Simulation summary

cyclic CH2CH2CHCHCH adsorbed on the Si-terminated TiSi(210) surface (lattice parameters b < c < a)
functional: rev-vdW-DF2
d(C_ads–Ti_surf), shortest: 2.48 Å
d(C_ads–Si_surf), shortest: 2.02 Å
longest C–C bond in the adsorbed species: 1.54 Å